Within r2SCAN + T-matrix and Boltzmann transport, the Te(C) defect in 3C-SiC (defect charge +1, spin moment 1 μ_B, phonon-electron scattering not included) (remark: this method missed its lab check on dopants that give free carriers; the defect's scattering is probably a little low; leaves out scattering by the defect's spin or reorientation; may not be converged in the phonon mesh) is found to have a lattice thermal conductivity κ_L (300 K, 1e17 defects/cm³) of 499 W/m·K, a lattice thermal conductivity κ_L (300 K, 1e18 defects/cm³) of 469 W/m·K, a lattice thermal conductivity κ_l (300 K, 1e19 defects/cm³) of 371 W/m·K and a κ_L at 300 K with 1 × 10²⁰ defects/cm³ of 182 W/m·K.